Simulation summary

ωB97M-V/SMD//B3LYP-D4 with 12 explicit outer waters gives the [Zn(C7H4O3)(H2O)4] species in an aqueous medium (octahedral, singlet, ligand bound by 1 carboxyl O and 1 phenolic O; ligand, in any protonation state: salicylate) (remark: a structure keeps a stray imaginary mode) a total IAO charge of the explicit outer hydration shell of 0.02 e.
ωB97M-V/SMD//B3LYP-D4 with 12 explicit outer waters predicts that aqueous [Ti(C2H3O2)(H2O)5]²⁺ (pentagonal bipyramidal, doublet, ligand bound by 2 carboxyl O; ligand, in any protonation state: acetate) has a total IAO charge of the explicit outer hydration shell of 0.62 e.
ωB97M-V/SMD//B3LYP-D4 with 12 explicit outer waters gives the aqueous species MoO2(C2HO4)(C2H2O4)(C2O4)⁻ (octahedral, singlet, ligand bound by 4 carboxyl O, protonated at carboxyl O ×3; ligand, in any protonation state: oxalate) a total IAO charge of the explicit outer hydration shell of 0.20 e.
ωB97M-V/SMD//B3LYP-D4 with 12 explicit outer waters predicts that [Al(C9H6NO)(H2O)4]²⁺(aq) (octahedral, singlet, ligand bound by 1 phenolic O and 1 ring N; ligand, in any protonation state: 8-hydroxyquinolinate) has a total IAO charge of the explicit outer hydration shell of 0.62 e.
ωB97M-V/SMD//B3LYP-D4 with 12 explicit outer waters gives [Fe(C2H7NO)2(H2O)2]²⁺(aq) (octahedral, quintet, ligand bound by 2 alcohol OH and 2 amine N, protonated at coordinated alcohol O ×2; ligand, in any protonation state: ethanolamine) a total IAO charge of the explicit outer hydration shell of 0.35 e.
ωB97M-V/SMD//B3LYP-D4 with 12 explicit outer waters predicts that [Zn(C2H8N2)3]²⁺(aq) (octahedral, singlet, ligand bound by 6 amine N; ligand, in any protonation state: ethylenediamine) has a total IAO charge of the explicit outer hydration shell of 0.09 e.